Mn4Pt4Fe [No. 139] was studied in PBEsol (remark: doubtful), where its density of states within about 0.2 eV of the Fermi level equals 1.025 states/eV per atom, its spin polarisation near the Fermi level equals -0.63 % and its largest spin moment on one atom equals 2.101 μB.